PdNiSi2 in No. 31
functional: DFT-PBE
electronic DOS in a window of about ±0.2 eV centered on the Fermi energy: 0.248 states/eV per atom

Ag2CoSn in No. 225
functional: MACE-MPA-0 (machine-learned potential)
single-crystal elastic constant C11: 84.01 GPa
single-crystal elastic constant C12: 102.7 GPa
single-crystal elastic constant C44: 44.79 GPa